At the harmonic transition-state theory on rev-vdW-DF2 level, the reaction Al(N(CH3)2)(CH3)2* → Al(N(CH3)2)(CH3)* + CH3* on Mo(111) (remark: this method missed its lab check on barriers; the saddle has no imaginary mode on a rigid slab) shows a log10 of the forward rate constant in s⁻¹ (200 °C) of 7.8, a log10 of the forward rate constant in s⁻¹ (300 °C) of 8.6, a log10 of the forward rate constant in s⁻¹ (400 °C) of 9.2, a log10 of the backward rate constant in s⁻¹ (300 °C, per site at unit coverages) of 8.6 and a log10 of the reaction probability per collision from the gas (300 °C) of 0.0. At the harmonic transition-state theory on RPBE//rev-vdW-DF2 level, the reaction Ru(C2H5)Cp(CO)* → Ru(C2H5)(Cp)* + CO* on Ru(10-11) (remark: a bond is so stretched that an adsorbate may be little more than its pieces; the barrier may be far too high, as the path may not begin at the reactant's lowest pose; the path may not begin at the reactant's pose) shows a log10 of the forward rate constant in s⁻¹ (200 °C) of 5.9, a log10 of the forward rate constant in s⁻¹ (300 °C) of 7.1 and a log10 of the forward rate constant in s⁻¹ (400 °C) of 7.9. At the harmonic transition-state theory on RPBE//rev-vdW-DF2 level, cyclo[C(CHC)CCCHCH]_ad → CCHCHC(C)CHC_ad on the (211) surface of Rh shows a log10 of the forward rate constant in s⁻¹ (200 °C) of 8.0, a log10 of the forward rate constant in s⁻¹ (300 °C) of 8.9, a log10 of the forward rate constant in s⁻¹ (400 °C) of 9.5 and a log10 of the backward rate constant in s⁻¹ (300 °C) of 5.5.